Task: estimate the DFT-PBEsol result for Ge2 Lu1 Pd2 (I4/mmm).
Answer: cell volume per atom 17.4 A^3/atom

Task: estimate the DFT-r2SCAN result for TlGa(SO4)2 (P321).
Answer: cell volume per atom 14.5 A^3/atom

Q: What does r²SCAN+rVV10 give for Ag1 O2 Sr1 (Cmcm)?
A: The cell volume per atom is 15.6 A^3/atom.

Q: What does r²SCAN+D4 give for GeSF2 (Cmc21)?
A: The cell volume per atom is 20.0 A^3/atom.

Q: What does DFT-r2SCAN give for Ba1 Cs1 Ga1 Ni1 (Cmcm)?
A: The cell volume per atom is 44.4 A^3/atom.

Task: estimate the DFT-r2SCAN result for Pb1 Te2 (P3m1).
Answer: cell volume per atom 34.7 A^3/atom

Task: estimate the DFT-r2SCAN result for As1 Pb1 (Fm-3m).
Answer: cell volume per atom 26.3 A^3/atom

Task: estimate the DFT-r2SCAN result for MgPt (P213).
Answer: cell volume per atom 16.1 A^3/atom